- elementary step Ru(C2H4)* + * → Ru* + C2H4* on Ru(0001): rev-vdW-DF2 (remark: this method puts whole depositions too far uphill) energy of reaction with all species adsorbed separately -0.03 eV
- MoO(C2H5)F3* + H* → MoOF3* + C2H6* step on the (110) surface of Mo: optB88-vdW//rev-vdW-DF2 (remark: this method puts whole depositions too far uphill) energy of reaction with all species adsorbed separately 0.04 eV
- the reaction Rh(CH2CHCHCH2)(Cp)* + O* → Rh(Cp)* + CH2CHCHCH2O* on Rh(211): RPBE//rev-vdW-DF2 (remark: this method puts whole depositions too far uphill) energy of reaction with all species adsorbed separately -0.87 eV
- amorphous SiO2 with 4.1 OH per nm², reaction [C11H19O2]* + HfCl4 → Cl* + [C11H19O2]HfCl3 at a full inhibitor layer of 2,2,6,6-tetramethyl-3,5-heptanedione (enol) (bound by Hthd + OH* → C11H19O2* + H2O; 1.4 per nm²), 1.45 nm² cell: ωB97M-V//r2SCAN+rVV10 (remark: not checked against measurements; one patch of a glass that a learned potential made; the reference layer relaxed to a lower form; the slab has a lower form) ΔE_rxn (separated reactants → adsorbed products) -0.41 eV, ΔEr for non-interacting reactants going to non-interacting products 0.03 eV
- Si(110) with H termination away from the reaction site, reaction BH3(g) → BH2* + H* (dissociative adsorption) at two top atoms that surface each other across a trough (bare Si and bare Si), lateral cell area of 1.25 nm²: ωB97M-V//r2SCAN+rVV10 (remark: not checked against measurements) ΔE_rxn from the separated reactants to the product -2.33 eV